DFT results

Calculations on the splitting of an adsorbed O2 molecule into 2 O adatoms on Rh(211) with rev-vdW-DF2 (remark: it probably has a faster way to split) yield an O···O distance in the TS, breaking bond of 1.72 Å, an absolute value of the transition-state imaginary frequency, frozen slab of 390 1/cm, a net atomic Bader charges summed over the adsorbate in the transition state of -0.84 e and a ΔZPE‡ (forward) of -0.03 eV.